Calculated properties

[HSE06 (relaxed in HSE06)] one added water molecule (whole or as two hydroxyls) in amorphous InGaZnO4 of low density (4.75 g/cm³), at a site beside a void where it rests at charge 0 as two hydroxyls, with O bonded to Ga at 1.89 Å, Ga at 2.19 Å, and O bonded to Zn at 1.88 Å, In at 2.20 Å, Fermi level at the conduction band minimum, against water vapour (remark: a learned potential made the glass; not checked against measurements, and a related check on crystals missed; without dispersion; one site in one model; includes a lasting rearrangement of the glass): defect formation energy, q = 0 = -1.30 eV